{"formula": "face-centered cubic random alloy of composition Ag0.5Au0.5", "xc": "r2SCAN", "mean Bader charge of Ag [e]": 0.17, "mean Bader charge of Au [e]": -0.17}